Within r2SCAN meta-GGA, Y5GeSi2 (space group I4/mcm) is found to have a density of 4.86 g/cc.
Li2MnVSe4 (space group P2/m) was studied in r2SCAN meta-GGA, where its theoretical E_CBM − E_VBM in the gapped spin channel equals 1.34 eV.
Within r2SCAN + SOC, Al3NaRb2F12 (space group R-3m) is found to have a SOC-induced valence-band spin splitting of 0.00 meV, a linear-in-k valence-band spin-splitting parameter of 0.00 eV Å, a conduction band spin-splitting energy of 0.00 meV and a spin-splitting strength α in the conduction band of 0.00 eV Å.
IrY6Sb2 (space group P-62m) was studied in r2SCAN+rVV10, where its E_f equals -0.92 eV atom⁻¹.
Within r2SCAN meta-GGA, Sc3Ru3AsP2 (space group P-62m) is found to have a volume of 15.4 Å³ per atom.
SnZn5Ca6 (space group Immm) was studied in r2SCAN meta-GGA, where its density of states at the Fermi energy equals 0.51 per eV per atom.
ZnV3C2 (space group P63/mmc) was studied in r2SCAN meta-GGA, where its 11 component of the elastic stiffness tensor in Voigt notation equals 416 GPa, its 12 component of the elastic stiffness tensor in Voigt notation equals 92.2 GPa, its 13 component of the elastic stiffness tensor in Voigt notation equals 114 GPa, its 33 component of the elastic stiffness tensor in Voigt notation equals 297 GPa and its 44 component of the elastic stiffness tensor in Voigt notation equals 128 GPa.
Within r2SCAN meta-GGA, AlNiNb (space group Imma) is found to have a ρλ figure of merit along the worst transport axis of 23.6 ×10⁻¹⁶ Ω m².
Within r2SCAN+U+rVV10, Co2RbSbBr8 (space group R-3) is found to have a volume of 31.2 Å³ per atom.
Within r2SCAN meta-GGA, IrZnCaO5 (space group C2/c) is found to have an average QTAIM atomic volume of Ca of 12.3 Å3, an average QTAIM atomic volume of Zn of 10.3 Å3, an average QTAIM atomic volume of Ir of 10.6 Å3 and an average QTAIM atomic volume of O of 13.1 Å3.
Within r2SCAN meta-GGA, Eu3Y(PO4)4 (space group Cm) is found to have a Nv at 300 K of 2e+21 cm^-3, a ΔE to next VB (same spin) of 0.00 eV and an energy distance to the opposite-spin VBM of 0.18 eV.
Within r2SCAN+U, FeVP2O8 (space group P21/m) is found to have a K/G of 1.19, a longitudinal speed of sound of 6.20 km s⁻¹, a speed of sound (transverse waves) of 3.91 km s⁻¹, a Debye velocity of 4.30 km s⁻¹, a θD of 565 K and an amorphous limit of the lattice thermal conductivity of 1.5 W/m·K.
Within r2SCAN shifted to the HSE06 gap, NpRb3F6 (space group C2) is found to have a zero-frequency electronic refractive index of 1.46, an electronic part of the relative permittivity (εel) of 2.14, an index of refraction at 589 nm of 1.48, a long-wavelength birefringence of 0.018, a birefringence (λ = 589 nm) of 0.023 and a direct absorption onset at α = 1 μm⁻¹ of 4.41 eV.
Within r2SCAN meta-GGA, Hf2ScYP4 (space group P2/m) is found to have a reflectance trough wavelength of 670 nm and a minimum reflectance of the dip of 29 %.
Fe2CrC (space group Pnma) was studied in r2SCAN + SOC, where its magnetic polarization J (spin only) equals 0.59 T.
Within r2SCAN meta-GGA, RhZrGe (space group P-62m) is found to have an average QTAIM atomic volume of Zr of 13.5 Å3, an average QTAIM atomic volume of Rh of 19.9 Å3 and an average QTAIM atomic volume of Ge of 17.4 Å3.
Within r2SCAN+rVV10, BiAg2SrSb (space group P4/nmm) is found to have a N(EF) including spin-orbit coupling of 0.26 per eV per atom.
yttrium pentaphosphide (space group P21/m) was studied in r2SCAN meta-GGA, where its principal EFG component Vzz at the Y site equals 5.40 ×10²¹ V/m² and its asymmetry parameter of the electric field gradient at Y equals 0.32.
GdSiTe3 (space group R-3) was studied in r2SCAN+rVV10, where its E_f equals -0.87 eV atom⁻¹.
Within r2SCAN meta-GGA, CoCaGe3 (space group Cmmm) is found to have a principal EFG component Vzz at the Ca site of 0.87 ×10²¹ V/m², an asymmetry parameter of the electric field gradient at Ca of 0.44, a magnitude of e²qQ/h at the Ca site of 0.858 MHz, a highest nuclear quadrupole resonance frequency of calcium of 0.180 MHz, a principal EFG component Vzz at the Co site of -3.97 ×10²¹ V/m² and an asymmetry parameter of the electric field gradient at Co of 0.56.
Bi3Pd12Ca (space group P4/mmm) was studied in r2SCAN meta-GGA, where its n(Pd 4d) per atom summed over filled states equals 9.4, its mean energy of the filled palladium 4d states measured from the Fermi level equals -2.76 eV, its n(Bi 6s) per atom summed over filled states equals 1.7, its mean energy of the filled bismuth 6s states measured from the Fermi level equals -11.44 eV, its n(Bi 6p) per atom summed over filled states equals 2.9 and its mean energy of the filled bismuth 6p states measured from the Fermi level equals -4.75 eV.
Within r2SCAN meta-GGA, In2Rh6C (space group Fm-3m) is found to have an E_f of -0.26 eV atom⁻¹.
Within r2SCAN+rVV10, C4H5ON2Br (space group P-1) is found to have a K/G of 2.29, a longitudinal speed of sound of 3.07 km s⁻¹, a speed of sound (transverse waves) of 1.61 km s⁻¹, a Debye velocity of 1.81 km s⁻¹, a θD of 244 K and an amorphous limit of the lattice thermal conductivity of 0.72 W/m·K.
Y2SiS5 (space group P21/c) was studied in r2SCAN meta-GGA, where its me* (DOS) equals 1.5 m_e, its conduction band effective density of states Nc at 300 K equals 4.4e+19 cm^-3, its energy offset of the second conduction band from the first equals 0.06 eV, its hole eff. mass equals 1.9 m_e, its m*_DOS,h equals 2.8 m_e and its Nv at 300 K equals 1.2e+20 cm^-3.